First-principles data

1. NbAl3 [I4/mmm], Cd migration by the vacancy mechanism, on Al's site, paired with a vacancy of Al: DFT-r2SCAN Bader charge on Cd in the most stable configuration -0.90 e, magnetic moment of Cd in the lowest-energy state 0 Bohr magnetons, ΔV_rel (ground state) 3.4 Å^3, closest Cd-Al contact in the lowest-energy structure 2.70 Å, closest Cd-Nb contact in the lowest-energy structure 2.91 Å
2. gaseous SnH2(tBu), name: (tert-butyl)dihydridotin: binary-encounter-Bethe (BEB) theory on G0W0 levels//ωB97X-D3(BJ) (remark: not checked against measurements) Maxwell-averaged electron ionisation rate coefficient ⟨σv⟩ at Te = 2 eV 7.4e-16 m³/s, Maxwell-averaged electron ionisation rate coefficient ⟨σv⟩ at Te = 3 eV 5e-15 m³/s, Maxwell-averaged electron ionisation rate coefficient ⟨σv⟩ at Te = 5 eV 2.8e-14 m³/s, Maxwell-averaged electron ionisation rate coefficient ⟨σv⟩ at Te = 10 eV 1.3e-13 m³/s
3. Si, rhodium in an interstitial position (Rhᵢ), charge +1, spin 1, about Td symmetry, nucleus: Si with 4 Si at 2.36 Å, 6.08 Å from the atom with the most spin, mean of 24 alike: DFT-HSE06 (remark: the isotropic part lacks core polarization) ²⁹Si a_iso -0.54 MHz, axial component b of the ²⁹Si hyperfine tensor (A∥ = a + 2b) -0.43 MHz
4. In₂O₃ cluster model InF₂(H₂O)-OIn(OH)₂(H₂O) in the intermediate state of its In–O bond-breaking reaction with H₃PO₄ in water, 3 further explicit waters, etchant at 1 mol/L, a path on which the metal first binds the new group; at this point: with the bond whole and a new group other than water on the metal: ωB97M-V/SMD//B3LYP-D4 In(central)–O(leaving) Wiberg index 0.36, intrinsic atomic orbital (IAO) charge on the In center 1.62 e, IAO partial charge of the leaving oxygen atom -0.89 e
5. amorphous In-Ga-Zn oxide (In:Ga:Zn = 10:1:1), O atom (bonded to 4 In; 2.94 Å from the defect) at an O vacancy (charge 0; the missing O was bonded to 4 In; nearest metals In at 1.7 Å, In at 2.0 Å, In at 2.5 Å, In at 2.9 Å and Zn at 3.7 Å): DFT-r2SCAN (remark: such values missed their lab check; a learned potential made the glass) ¹⁷O quadrupolar coupling constant C_Q -2.13 MHz, η (EFG) 0.32
6. an O vacancy near the interface of amorphous HfO2 on monolayer WSe2, 2.5 Å into the amorphous HfO2 from interface 1, at a site bonded to 3 Hf, Fermi level at the VBM of monolayer WSe2, against O2 molecules: HISS (remark: one site in one model; the defect moves or rebonds away from this site; a lower structure may be missing; not checked against measurements) formation energy for a defect charge of +2 2.58 eV
7. Zn/Zr co-substituted AlN in the layered hexagonal phase, kept flat, with cation-site fractions of 8.33% and 8.33%, respectively, clamped to the wurtzite phase's (0001) plane at -3% biaxial strain, one quasi-random Al40Zn4Zr4N48 cell: r2SCAN+rVV10 (remark: not checked against measurements) lattice parameter a 3.070 Å, c 4.807 Å
8. a shorted capacitor of wurtzite Zn0.67Mg0.33O (0001) between Rh-ended RhAl(001) electrodes, 8 cation planes thick, ordered alloy with zigzag chains of the rarer cation, CsCl-type RhAl strained to fit the film, abrupt single-domain model: r2SCAN+rVV10 (remark: not checked against measurements; the electrode is strained by up to 5.8%) out-of-plane polarization ratio P_mid-film/P_bulk 101 %
9. GaAs, complex formed by substitutional tin on the gallium site and a gallium vacancy (SnGa–VGa), charge 0, spin 1, about Cs symmetry, nucleus: As with 4 Ga at 2.45 to 2.48 Å, 6.84 Å from the atom with the most spin, mean of 2 alike: PBEsol on HSE06 geometries (remark: probably depends on the cell's size) ⁷⁵As nuclear quadrupole coupling constant 9.95 MHz, Voronoi spin population of the atom 0.040 electrons
10. SiHI₂ on Si-terminated Mo₃Si(110) with 7.4 Br atoms per nm² preadsorbed, 1.35 nm² cell: rev-vdW-DF2 (remark: the layer rearranges into a higher form than its reference, and a lower one may exist; an adsorbed state may be short-lived) net charge of the adsorbed species by Bader analysis -0.13 e, adsorption-induced work function shift Δφ 0.05 eV, highest harmonic vibrational frequency of the adsorbate 2110 cm-1
11. As-on-Si substitutional center near the interface of SiO₂ with the polar basal planes of 4H-SiC, 2.5 Å into the amorphous SiO2 from interface 2, the C face, (000-1), of 4H-SiC against SiO2, at a site bonded to 1 C + 3 O: DFT-HSE06 (remark: one site in one model; this method missed its lab check) trap energy ET − EV for the 0/-1 transition, with EV of 4H-SiC 2.25 eV, EC − ε(0/-1) of 4H-SiC 0.88 eV, defect level (0/-1) above EV of a-SiO₂ 4.51 eV, thermodynamic transition level (0/-1), energy below the conduction band minimum of amorphous SiO₂ 2.96 eV
12. hydroxylated monoclinic HfO₂(1̄11) slab carrying 2.3 bridging and 2.3 terminal OH groups per square nanometer, band of the symmetric Mo-O stretch of O bonded to Hf and Mo (one mode per cell) at the reacting site after the step O-H* + O-MoO2Cl* → (O)2MoO2* + HCl (earlier: MoO2Cl2 binds at O-H and loses Cl as HCl), 1.3 nm² cell: DFT-PBEsol (remark: not checked against measurements; other bonds also changed, which the equation doesn't show; the product may have lower forms) per-cell infrared absorption intensity for light polarized normal to the surface 110 km/mol
13. GaN(0001) with 75% of the surface Ga atoms terminated by NH₂ and 25% by NH₃, after adsorption of 5.7 HF/nm², removal of one surface atom as NH3(g), 1.05 nm² cell: HSE06//r2SCAN+rVV10 (remark: not checked against measurements; an upper bound; the polar slab has an unscreened field) E_removal (easiest site found, any ligands from the surface) 0.22 eV
14. reaction Ni(cyclo[CCHCHCHCH])(Cp)* → Ni(Cp)* + cyclo[CCHCHCHCH]* on Al-terminated Ni2Al3(10-11): RPBE//rev-vdW-DF2 (remark: this method puts whole depositions too far uphill) ΔE_rxn (species adsorbed separately) -0.94 eV
15. amorphous In-Ga mixed oxide with a molar In-to-Ga ratio of 2:1, O atom (bonded to 3 In at 2.08 to 2.10 Å), defect-free, quenched sample 5: r2SCAN with semicore states (remark: such values missed their lab check; a learned potential made the glass) ¹⁷O quadrupolar coupling constant C_Q 4.44 MHz
16. cubic diamond (C), boron in an interstitial position (Bᵢ), net spin 0 μB at charge +1 and 1 μB at charge 0, in a metastable form at charge +1: HISS (remark: such values missed their lab check) full width at half maximum of the emission band at 0 K for electron capture at charge +1 0.21 eV, emission FWHM at 0 K for hole capture in charge state 0 0.30 eV
17. Mn on Zr's site in free-standing monolayer 1T-ZrSe2: r2SCAN+rVV10 + SOC (remark: such values missed their lab check) (+2/0) CTL above the VBM -0.75 eV, (+2/0) CTL below the CBM 1.44 eV, ε(+2/0) vs. vacuum -6.59 eV
18. substitutional N on an O site near the amorphous HfO₂/amorphous InGaZn₄O₇ interface, 4.0 Å into the amorphous InGaZn4O7 from interface 2, at a site bonded to 1 Ga + 2 Zn: DFT-HSE06 (remark: one site in one model; a metastable level; the glass itself may hold the carrier; this method missed its lab check) defect level (+1/0) above EV of a-InGaZn₄O₇ 1.86 eV, thermodynamic transition level (+1/0), energy below the conduction band minimum of amorphous InGaZn₄O₇ 0.61 eV, defect level (+1/0) above EV of a-HfO₂ 1.89 eV, thermodynamic transition level (+1/0), energy below the conduction band minimum of amorphous HfO₂ 3.66 eV
19. β-Ga₂O₃, substitutional phosphorus on the oxygen site (PO), on the O site with 4 Ga neighbours at a mean 2.01 Å, and after taking an electron on the O site with 3 Ga neighbours at a mean 1.87 Å, net spin 0 μB at charge +7 and 1 μB at charge +6: DFT-HSE06 (remark: it has rearranged away from the named sites; the same atoms are lower as another defect; one charge is never the lowest (negative U); an unsure charge correction; one vibration describes it poorly; from an extrapolated curve; such values missed their lab check) Huang–Rhys S of the final charge state +6 after a vertical transition at the geometry of charge state +7 78
20. amorphous In-Ga mixed oxide with a molar In-to-Ga ratio of 1:2, Ga atom (bonded to 4 O; 3.69 Å from the defect) at an O vacancy holding one H (charge +1; as H on metal; the missing O was bonded to 1 In and 2 Ga; nearest metals Ga at 1.9 Å, In at 2.2 Å, Ga at 2.3 Å, Ga at 3.1 Å and Ga at 3.7 Å): DFT-r2SCAN (remark: not checked against measurements; a learned potential made the glass; without the cell's charged background, about 0.2 eV higher per unit of positive charge; with the core hole its sign may differ) Ga 1s binding energy shift in the initial-state approximation, relative to the Ga mean in the pristine film 0.09 eV, initial-state ΔBE(Ga 1s) vs. the same atom without the defect 0.17 eV
21. cubic RuSi [Pm3̄m], Br bound to the Si vacancy, Br next to 8 Ru and 6 Si, including the vacancy's formation, Br taken from Br2 gas, removed Si referred to the pure element: PBEsol on rescaled r2SCAN geometries (remark: not checked against measurements) solution energy without ZPE correction 4.72 eV, E_sol incl. r2SCAN ZPE 4.74 eV
22. α-AlF3(11-20), reaction AlBr* + 2 F* → Al vacancy + AlF2Br(g) at a top Al atom (originally bonded to 5 F), 1.39 nm² cell: HSE06-D3(BJ)//r2SCAN+rVV10 (remark: not checked against measurements) desorption energy of the volatile etch product 3.90 eV
23. cubic AlSb [F4̄3m], Sb vacancy at the Al-core 30° Shockley partial, Burgers vector 1/6⟨112⟩, line along ⟨110⟩, glide plane (111), core structure: glide set, with its core atoms paired along the line, one defect per 17.5 Å of line: HSE06 on r2SCAN geometries (remark: the same calculation in r2SCAN missed its lab check in Si; includes the potential of a charged line, which depends on the cell) defect–dislocation interaction energy, attraction counted as positive, Fermi energy 0.28 eV above the valence band edge 1.03 eV, defect–dislocation interaction energy, attraction counted as positive, Fermi energy 1.35 eV above the valence band edge 0.66 eV
24. (101̄0)-oriented LaCl₃ surface, reaction La* + 3 Cl* + 2 C2H6(g) → La vacancy + LaCl(C2H5)2(g) + 2 HCl(g) at a top La atom (originally bonded to 8 Cl), 1.96 nm² cell: rev-vdW-DF2//r2SCAN+rVV10 (remark: r2SCAN+rVV10 missed its lab check on which materials etch) overall reaction energy per atom removed 9.68 eV
25. a-InGaZnO₄, reaction In-O + H2 → In-H + H-O of one molecule with one In-O bond, mean over 3 typical bonds: rev-vdW-DF2 on r2SCAN+rVV10 geometries (remark: barely checked against measurements; a learned potential made the glass; probably about 0.2 eV too low, to judge by coupled cluster on molecules; the search is unsure in glasses with a metal; reducing the cations instead may be far more favourable) barrier height ΔE‡ relative to the infinitely separated molecule and glass 1.68 eV
26. wurtzite-type AlN(0001) layer contacted on both sides by grounded NiAl(110) electrodes, 8 cation planes thick, CsCl-type NiAl strained to fit the film, abrupt single-domain model, polarized from bottom to top, with one N moved from the film's outermost layer into the electrode at the top interface, one per 42 Å², neutral cell, planes counted from the interface that the polarization points away from: r2SCAN+rVV10 (remark: not checked against measurements; the electrode is strained by up to 6.0%) mean Bader charge per cation in cation plane 7 2.28 e, mean Bader charge per cation in cation plane 8 2.08 e
27. aluminum at the coincidence-lattice interface between the (001) faces of W and TiN, one solute atom per 0.80 nm², matched at 8:9 surface cells, rotated by 45°, TiN strained by -0.2% and -0.2%: DFT-r2SCAN (remark: not checked against measurements; an idealized interface, with no sites tried inside the TiN) free-surface segregation energy of a solute from a substitutional site in bulk W to the TiN fracture surface (negative if bound) 1.12 eV
28. hexagonal Zr [P6₃/mmc], silicon on the zirconium site at the prism-plane a-type edge dislocation, Burgers vector 1/3⟨11-20⟩, line along [0001], glide plane (1-100), one defect per 10.2 Å of line: DFT-PBEsol Si nearest-neighbour distance in bulk 3.04 Å, q_Löwdin(Si), bulk -0.38 e
29. NiSi2 [Fm-3m], Na migration by the vacancy mechanism, on Si's site, paired with a vacancy of Si: PBEsol on r2SCAN geometries (remark: the same calculation in r2SCAN missed its lab check) activation energy of diffusion at a fixed vacancy concentration 1.31 eV
30. cubic Y2O3 [Ia-3], Co on Y's site, on the Y site with 6 O neighbours at a mean 2.28 Å, net spin 4 μB at charge 0 and 3 μB at charge -1: DD-r2SCAN (remark: the host also self-traps holes; such values missed their lab check) emission FWHM at 0 K for hole capture in charge state -1 0.57 eV
31. C on Ga's site with added H near the interface of Al2O3 on cation-terminated In0.5Ga0.5As(001), 2.9 Å into the In0.5Ga0.5As from interface 1, the upper cation-terminated (001) face of In0.5Ga0.5As against Al2O3: DFT-HSE06 (remark: one site in one model) total spin moment in charge state -1 1 Bohr magnetons, Hirshfeld spin on the main spin-bearing atom, As, q = -1 0.21 Bohr magnetons
32. quartz (SiO₂) [P3₂21], complex formed by substitutional germanium on the silicon site and hydrogen in an interstitial position (Ge_{Si}–Hᵢ), net spin 1 μB at charge 0 and 0 μB at charge -1: DFT-r2SCAN (remark: it has rearranged away from the named sites; one charge is never the lowest (negative U); such values missed their lab check) E(q = 0, Req of q = -1) − E(q = 0, Req of q = 0) 1.52 eV, Huang–Rhys S of the final charge state 0 after a vertical transition at the geometry of charge state -1 46, ħω_eff, charge state q = 0, along the 0/-1 configuration coordinate 27 meV, E(q = -1, Req of q = 0) − E(q = -1, Req of q = -1) 1.76 eV, Huang–Rhys S of the final charge state -1 after a vertical transition at the geometry of charge state 0 51, ħω_eff, charge state q = -1, along the 0/-1 configuration coordinate 29 meV